According to DFT (LDA), NbWTe4 (#8) (remark: doubtful: it includes the strain energy of another functional's geometry) has a formation energy of -0.22 eV per atom.